Computed values

Compound & Symmetry & Method & Result \\
\hline
Cs3InSb2 & Immm & r2SCAN+rVV10 & volumetric mass density 4.06 g/cc; energy relative to the most stable decomposition products 45 meV/atom; cohesive energy Ec 2.32 eV atom⁻¹ \\
ZrRh2Cd & Fm-3m & HSE & volumetric mass density 10.28 g/cc; energy relative to the most stable decomposition products -69 meV/atom \\